Simulation summary

With hybrid DFT (HSE06), we obtain for TiCd2Sn in P4/mmm a bulk modulus of 86 GPa. Calculations on Fe3Ir in Pm-3n with SevenNet-0 (machine-learned potential) yield a bulk modulus of 234 GPa.